Simulation summary

With MACE-MPA-0 (machine-learned potential), we obtain for rhombohedral Hf2V3Cu (R-3m) a Hill shear modulus of 37.74 GPa, a polycrystalline Young's modulus (Hill) of 102.7 GPa, an elastic modulus C11 of 166.2 GPa, an elastic modulus C12 of 113.8 GPa, an elastic modulus C13 of 83.92 GPa and an elastic modulus C33 of 206.9 GPa.